Calculated properties

## rock-salt tin arsenide
RPBE + Boltzmann transport with electron-phonon scattering results
remark: the same calculation in r2SCAN missed its lab check; the phonons aren't converged
phonon contribution to the electrical resistivity at 295 K: 11.5 μΩ-cm
EMFP at 295 K (ρλ product / phonon-limited resistivity): 8.57 nm

## Zn₁₇Y₂ (R3̄m, No. 166), DFT-r2SCAN optimised crystal structure
r²SCAN + SOC + Boltzmann transport with a constant mean free path results
remark: the same calculation in r2SCAN missed its lab check; the mean Hall coefficient's sign depends on the scattering that is assumed; may not be converged
low-field ordinary Hall constant at 295 K for a field applied along the a direction (positive if hole-like): 0.655 ×10⁻¹⁰ m³/C
ordinary part of the weak-field Hall coefficient at 295 K for H//c (RH < 0 if electron-like): 2.21 ×10⁻¹⁰ m³/C
ordinary ⟨RH⟩ (295 K, B → 0, orientation average): 1.17 ×10⁻¹⁰ m³/C

## decomposition of surface-bound SiHF to surface-bound SiH and fluorine adatom on Mo(110)
harmonic transition-state theory on optB88-vdW//rev-vdW-DF2 results
remark: the same calculation in rev-vdW-DF2 missed its lab check on barriers
log10 kf(200 °C) in s⁻¹: 3.1
log10 kf(300 °C) in s⁻¹: 4.7
log10 kf(400 °C) in s⁻¹: 5.9
log₁₀(k_−1/s⁻¹), reverse step, per site with θ = 1 for each reacting adsorbate, T = 300 °C: 5.8

## hydroxylated monoclinic ZrO2(-111), with 4.5 bridging OH per nm², reaction MoCl5 → MoCl4* + Cl* at a full inhibitor layer of bis(dimethylamino)dimethylsilane (bound by SiMe2(NMe2)2 + H* → SiC4H12N* + C2H7N; 2.3 per nm²), less one molecule per cell,, 1.33 nm² cell, gas at 10 Pa
transition-state theory on r²SCAN+rVV10 results
remark: not checked against measurements; from a constrained structure, not a true saddle; with estimated vibrations
Arrhenius parameter Ea for the rate constant from the adsorbed state at 400 °C: 0.92 eV
log10 of the frequency factor for reaction of the adsorbed molecule in s⁻¹ at 400 °C: 13.6
log10 of the forward rate constant from the adsorbed state (s⁻¹) at 400 °C: 6.7
base-10 logarithm of the per-site forward rate in s⁻¹ at 400 °C, assuming no reverse reaction: 4.1

## the gas-phase dissociative ionization e⁻ + As(iPr)Cl2 → AsCl2 + iPr⁺ + 2 e⁻
ωB97M-V//ωB97X-D3(BJ) results
remark: not checked against measurements
reaction threshold energy from thermochemistry at 0 K: 9.74 eV

## OH-terminated amorphous TiO₂ (4.1 OH nm⁻²), reaction [C6H6N]* + TiCl4 → Cl* + [C6H6N]TiCl3 at a full inhibitor layer of aniline (bound by aniline + OH* → C6H6N* + H2O; 2.7 per nm²), less one molecule per cell,, lateral cell area: 1.46 nm²
rev-vdW-DF2//r²SCAN+rVV10 results
remark: not checked against measurements; from a constrained structure, not a true saddle; one patch of a glass that a learned potential made; the products lie above the transition state
energy of the transition state with respect to the separated reactants: -0.56 eV

## amorphous SiO2 with 4.1 OH per nm², reaction O-[C3H9Si]* + AlCl3 → O-AlCl2* + [C3H9Si]Cl at a full inhibitor layer of (dimethylamino)trimethylsilane (bound by SiMe3(NMe2) + H* → SiC3H9* + C2H7N; 2.8 per nm²), less one molecule per cell,, 1.45 nm² cell, gas at 10 Pa
transition-state theory on optB88-vdW//r²SCAN+rVV10 results
remark: not checked against measurements; one patch of a glass that a learned potential made; the slab has a lower form; with estimated vibrations
log10 of the site-normalized net reaction rate in s⁻¹ at 150 °C, with competing channels neglected: -5.4
log10 of the site-normalized net reaction rate in s⁻¹ at 250 °C, with competing channels neglected: -2.0
log10 of the site-normalized net reaction rate in s⁻¹ at 350 °C, with competing channels neglected: -1.1

## H-capped Si(111) surface, one H per top-layer Si atom, reaction Si-H* + Hf(NEtMe)4 → Si-Hf(NEtMe)3* + HNEtMe (ligand exchange on a hydrogen-ended surface), 1.15 nm² slab cell
r²SCAN+rVV10 results
d(Hf-Si) of the new bond, product: 2.86 Å

## the aqueous cleavage of the Ge-Si bond of Ge(OSiH3)(SiH3)2-SiH3 (a cluster model of SiGe under its native oxide) by OH⁻, 3 further explicit waters, etchant at 1 mol/L, associative path
LC-ωPBE-D3(BJ)/SMD//B3LYP-D4 results
remark: this method missed its lab check; rough, as its top isn't a saddle; ωB97M-V's barriers for Ge and SiGe are far above those from measured etch rates
overall free-energy barrier ΔG‡ (25 °C, largest climb from the reactants or any earlier minimum): 115.8 kJ mol⁻¹
base-10 logarithm of the per-bond Eyring rate in s⁻¹ at 25 °C and an etchant concentration of 1 mol L⁻¹: -7.5

## CH₂C(C)CH* → CH₂CC* + CH* on Ru(0001)
rev-vdW-DF2 results
length of the breaking C-C bond at the TS: 1.87 Å
ν‡ (magnitude of the imaginary frequency, fixed slab): 438 1/cm
Bader charge on the adsorbate in the transition state (net): -0.93 e
change in forward activation energy on including zero-point energy: -0.08 eV

## aqueous conversion of [Zn(C6H5O)(H2O)5]⁺ (octahedral, singlet, ligand bound by 1 phenolic O) to [Zn(C6H5O)(H2O)4]⁺ (trigonal bipyramidal, singlet, ligand bound by 1 phenolic O), balanced by liquid water; ligand, in any protonation state: phenolate
ωB97M-V/SMD//B3LYP-D4 with no outer waters results
remark: not checked against measurements
standard Gibbs energy change (ΔG°, 25 °C): 2.9 kJ mol⁻¹

## the aqueous cleavage of the Si-O bond of Si(OH)3-OC2H5 (a cluster model of deposited SiO2) by acid hydrolysis with H3O⁺, 3 further explicit waters, etchant at 1 mol/L, associative path
ωB97M-V/C-PCM//B3LYP-D4 results
remark: this method missed its lab check; the change with temperature is unreliable; probably too high, as the hydronium must stay beside the bond
base-10 logarithm of the per-bond Eyring rate in s⁻¹ at 80 °C and an etchant concentration of 1 mol L⁻¹: 1.2
base-10 logarithm of the per-bond Eyring rate in s⁻¹ at 160 °C and an etchant concentration of 1 mol L⁻¹: 1.3

## the fcc Al(111) / Al-terminated θ-CuAl2(110) junction, listed from the bottom up, matched at 3:1 surface cells, strained by up to 1%, close-packed rows parallel
LAK + Landauer transport results
remark: the same calculation in r2SCAN missed its lab check on sharp joins of pure metals; an idealized interface
resistance-area product: 0.685 fΩ m²
average electron reflection coefficient, incident from the bottom Al: 55.3 %
R̄ for electrons incident from the upper CuAl₂: 29.5 %
Landauer–Büttiker conductance per unit area: 0.6192 ×10¹⁵ S/m²

## the product complex of the gas-phase ligand exchange Al(CH3)2Cl + Al(C2H5)3 → Al(C2H5)(CH3)2 + Al(C2H5)2Cl, singlet
ωB97X-D3(BJ) results
entropy relative to the separated reactants at 298 K and 1 bar: -203.9 J/(mol K)
internuclear distance R(Al–Al) of the extra bond between the two reacting species: 2.78 Å
additional inter-reactant Al–Al bond order (Mayer): 0.12
internuclear distance R(C–Al) of the additional bond between the two reactant fragments: 2.12 Å
C-Al MBO (additional reactant–reactant bond): 0.62
sum of Hirshfeld atomic charges Σq over the fragment from reactant 1: 0.12 e

## a-InGaZnO (In:Ga:Zn = 1:1:2), In atom (bonded to 6 O at 2.12 to 2.27 Å), sample 5, generated by quenching, no defect introduced
HSE06 on r²SCAN geometries results
remark: such values missed their lab check, which had only other elements; a learned potential made the glass; the sign means little, as η is near 1
nuclear quadrupole interaction constant C_Q(¹¹⁵In): -212 MHz

## ZnInGaO₄ (indium gallium zinc oxide) (R3m, No. 160), Mg-on-Zn substitution (Mg_Zn), ordered model, charge q = 0
r2SCAN results
on-site IFC of Mg (softest axis): 10.7 eV/Å²
middle eigenvalue of the on-site force-constant matrix of Mg: 13.1 eV/Å²
on-site spring constant k_max of magnesium in the direction of greatest stiffness: 13.1 eV/Å²

## Hf₀.₅Zr₀.₅O₂:Ti (Pca2₁, Ti on 6.25% of cation sites), (001) film, in-plane biaxial strain 0%, a single quasi-random Hf₁₅Zr₁₅Ti₂O₆₄ configuration
r²SCAN+rVV10 results
mean net Bader charge of Ti: 2.36 e
mean net Bader charge of Hf: 2.73 e
mean net Bader charge of Zr: 2.69 e
mean net Bader charge of O: -1.34 e

## reaction Al(CH3CH(CH2)CH3)3* → Al(CH3CH(CH2)CH3)2* + CH3CH(CH2)CH3* on Al-terminated θ-CuAl2(001)
harmonic transition-state theory on rev-vdW-DF2 results
remark: this method missed its lab check on barriers; no saddle, as the path falls straight to the products
log10 kf(200 °C) in s⁻¹: 11.0
log10 kf(300 °C) in s⁻¹: 11.2
log10 kf(400 °C) in s⁻¹: 11.4
log₁₀(k_−1/s⁻¹), reverse step, per site with θ = 1 for each reacting adsorbate, T = 300 °C: 8.1
log10 of the reactive sticking coefficient at 300 °C: 0.0

## OH-terminated amorphous Al₂O₃ (7.2 OH nm⁻²), reaction Mo(MeCp)(CO)2(NO) → Mo(MeCp)(CO)(NO)* + CO (Mo(MeCp)(CO)2(NO) = dicarbonyl(methylcyclopentadienyl)(nitrosyl)molybdenum) at a full inhibitor layer of bis(dimethylamino)dimethylsilane (bound by SiMe2(NMe2)2 + H* → SiC4H12N* + C2H7N; 1.8 per nm²), less one molecule per cell,, lateral cell area 1.11 nm², under 10 Pa of gas
transition-state theory on ωB97M-V//r²SCAN+rVV10 results
remark: not checked against measurements; an unconfirmed saddle; one patch of a glass that a learned potential made; the slab has a lower form; with estimated vibrations
Arrhenius parameter Ea for the rate constant from the adsorbed state at 250 °C: 1.23 eV
log10 of the forward rate constant from the adsorbed state (s⁻¹) at 250 °C: 1.3
decadic logarithm of the reverse reaction rate constant, k in s⁻¹, at 250 °C: 3.3
log10 of the reactive sticking probability at 250 °C: -6.3

## Re (rhenium) (P6₃/mmc, No. 194), vacancy-mediated Co diffusion, Re-site substitutional–vacancy pair, vacancy also on the Re site
r2SCAN results
QB(Co, TS) from Bader charge analysis: 0.16 e
μ(Co) at the transition state: 1.83 μ_B
transition-state relaxation volume: -4.7 Å³
d_min(Co-Re) at the TS: 2.50 Å

## a free-standing (11-20) film of 10 cation layers cut from wurtzite (P63mc) AlN, with 4 H2O taken up on each face per 27 Å² cell
PBEsol on r²SCAN+rVV10 geometries results
remark: not checked against measurements
formation energy from bulk wurtzite (P63mc) and free H₂O molecules at 0 K: -373.5 meV per cation

## ZnO (P63mc), interstitial He at the I1 stacking fault on (0001), charge 0
PBEsol on r²SCAN geometries results
remark: not checked against measurements
segregation energy at the lowest-energy site in the fault (negative = bound): 0.286 eV
segregation energy at the lowest-energy site near the fault (negative = bound): -0.001 eV

## gas-phase ion-pair dissociation e⁻ + RhClBr₂ → RhClBr⁺ + Br⁻ + e⁻
B2GP-PLYP-D3(BJ)//ωB97X-D3(BJ) results
remark: not checked against measurements; a ground state's spin is unsure; spin-contaminated
reaction threshold energy from thermochemistry at 0 K: 8.54 eV

## surface reaction CH₃CH₂CHC* → CH₃CHCHC* + H* on the Al-terminated γ-TiAl(110) surface
r²SCAN+rVV10//rev-vdW-DF2 results
remark: not checked against measurements; the slab's lower magnetic state isn't used
reaction energy E_rxn, non-interacting separate adsorbates: -0.17 eV